DFT results

## cubic La1 Mn3 O12 Sc4 (Im-3, no. 204)
r2SCAN+U results
zz component of the La electric-field-gradient tensor in its principal axis system: 0.00 ×10²¹ V/m²
zz component of the Mn electric-field-gradient tensor in its principal axis system: 8.87 ×10²¹ V/m²
electric field gradient asymmetry η at the manganese nucleus: 0.49
abs(C<sub>Q</sub>) for Mn: 70.8 MHz
highest pure quadrupole resonance frequency of manganese: 20.4 MHz
zz component of the Sc electric-field-gradient tensor in its principal axis system: 0.34 ×10²¹ V/m²

## tetragonal Ca1 Ge2 Mn1 Ru1 (I-4m2, no. 119)
r²SCAN results
saturation magnetization: 0.40 T
spin polarization at the Fermi level: -22 %